Simulation summary

MoNb2Ta2P5 (space group #187), neutral Mo interstitial (Mo_i), 30-atom cell by r2SCAN+SOC -> DOS within ~0.4 eV of EF 0.389 states/eV per atom